First-principles data

TiSi2 (Fddd), Ar trapped at a vacancy of Ti, Ar next to 4 Ti and 10 Si, one Si atom moved from its own site to a site of Ti by r²SCAN+rVV10 on rescaled r²SCAN geometries (remark: not checked against measurements; the small cell strains the interstitial, raising its energy) => binding energy of interstitial Ar to the vacancy (positive if they attract, without zero-point energy) 3.07 eV, binding energy of interstitial Ar to the vacancy (positive if they attract, with zero-point energy from r2SCAN) 3.07 eV
cubic iridium (Fm-3m), Ar–vacancy complex, nearest neighbors of Ar: 12 Ir by r²SCAN+rVV10 on rescaled r²SCAN geometries (remark: not checked against measurements; the small cell strains the interstitial, raising its energy) => binding energy of interstitial Ar to the vacancy (positive if they attract, without zero-point energy) 9.04 eV, binding energy of interstitial Ar to the vacancy (positive if they attract, with zero-point energy from r2SCAN) 9.08 eV
cubic Mo3Al (Pm-3n), Ar bound to the Mo vacancy, Ar with 6 Mo and 4 Al neighbors by PBEsol on rescaled r²SCAN geometries (remark: not checked against measurements) => binding energy of interstitial Ar to the vacancy (positive if they attract, without zero-point energy) 6.54 eV, binding energy of interstitial Ar to the vacancy (positive if they attract, with zero-point energy from r2SCAN) 6.56 eV
cubic trimolybdenum silicide (Pm-3n), Ar bound to the Mo vacancy, Ar with 10 Mo and 4 Si neighbors by r²SCAN (remark: not checked against measurements; the small cell strains the interstitial, raising its energy) => binding energy of interstitial Ar to the vacancy (positive if they attract, without zero-point energy) 6.99 eV, binding energy of interstitial Ar to the vacancy (positive if they attract, with zero-point energy) 7.01 eV